{"compound": "Ti(OiPr)4 adsorbed on hydroxylated rutile SnO2(110), with 4.7 terminal OH and 4.7 bridging OH per nm²", "system": "coverage 0.58 per nm², reacted: TiC12H29O4 (with H from the surface, on O)", "method": "ωB97M-V//r²SCAN+rVV10", "remark": "not checked against measurements; depends on the slab's thickness; other products may be lower", "reactive adsorption energy from the gas (negative if exothermic) [eV]": -1.81}
{"compound": "clean GaAs(110) with adsorbed XeF2", "system": "coverage 0.74 per nm², reacted: split into Xe (unbound), F (on Ga) and F (on As), 2 Xe-F bonds opened", "method": "r²SCAN+rVV10", "remark": "this method missed its lab check", "reactive adsorption energy from the gas (negative if exothermic) [eV]": -5.04}
{"compound": "GeH4 on clean monoclinic HfO2(001)", "system": "coverage 0.95 per nm², reacted: split into GeH3 (on O) and H (on Hf), 1 Ge-H bond opened", "method": "RPBE-D3//r²SCAN+rVV10", "remark": "not checked against measurements; the surface is metastable, as it has a lower form; other products may be lower", "reactive adsorption energy from the gas (negative if exothermic) [eV]": -0.65}
{"compound": "clean GaN(10-10) with adsorbed B2H6", "system": "coverage 1.01 per nm², reacted: 1 of its B on 1 N, 1 of its H on 1 Ga, rearranged, and in the adsorbate 1 B-H bond opened", "method": "rev-vdW-DF2//r²SCAN+rVV10", "remark": "not checked against measurements; other products may be lower", "reactive adsorption energy from the gas (negative if exothermic) [eV]": -1.93}
{"compound": "SiH2I2 adsorbed on fluorinated anatase TiO2(101), with 5.2 terminal F and 5.2 bridging F per nm²", "system": "coverage 0.86 per nm², reacted: split into SiH2FI (with F from the surface, unbound) and I (on Ti), 1 I-Si bond opened", "method": "RPBE-D3//r²SCAN+rVV10", "remark": "not checked against measurements; other products may be lower", "reactive adsorption energy from the gas (negative if exothermic) [eV]": -0.65}
{"compound": "acetic acid adsorbed on hydroxylated monoclinic ZrO2(-111), with 2.3 terminal OH, 2.3 bridging OH and 2.3 H2O per nm²", "system": "coverage 0.75 per nm², reacted: split into C2H3O2 (on Zr) and H (on O), 1 O-H bond opened", "method": "rev-vdW-DF2//r²SCAN+rVV10", "remark": "not checked against measurements; other products may be lower", "reactive adsorption energy from the gas (negative if exothermic) [eV]": -1.53}
{"compound": "GeH4 adsorbed at the bare (0001) face of β-Si3N4", "system": "coverage 0.67 per nm², reacted: split into GeH3 (on N and Si) and H (on Si), 1 Ge-H bond opened", "method": "RPBE-D3//r²SCAN+rVV10", "remark": "not checked against measurements; the surface is metastable, as it has a lower form; other products may be lower", "reactive adsorption energy from the gas (negative if exothermic) [eV]": -3.05}
{"compound": "Ti(NMe2)4 adsorbed on hydroxylated β-Ga2O3(010), with 5.8 terminal OH and 5.8 bridging OH per nm²", "system": "coverage 0.73 per nm², reacted: TiC8H25N4 (with H from the surface, on O)", "method": "HSE06-D3//r²SCAN+rVV10", "remark": "not checked against measurements; other products may be lower", "reactive adsorption energy from the gas (negative if exothermic) [eV]": -1.54}
{"compound": "NH2 adsorbed on bare Ge(111), with adatoms and rest atoms (2×2)", "system": "coverage 0.60 per nm², reacted: its N on 2 Ge, inserted into a surface bond, and in the surface 1 Ge-Ge bond opened", "method": "HSE06-D3//r²SCAN+rVV10", "remark": "the same calculation in r2SCAN+rVV10 missed its lab check; other products may be lower", "reactive adsorption energy from the gas (negative if exothermic) [eV]": -3.06}
{"compound": "SiH2Cl2 on am-Ta2O5 with a surface OH concentration of 4.7×10¹⁴ cm⁻²", "system": "coverage 0.79 per nm², reacted: split into SiH2Cl (on O) and Cl (on Ta), 1 Si-Cl bond opened", "method": "HSE06-D3//r²SCAN+rVV10", "remark": "not checked against measurements; one small patch, and a learned potential made the glass; the surface is metastable, as it has a lower form; other products may be lower", "reactive adsorption energy from the gas (negative if exothermic) [eV]": -1.89}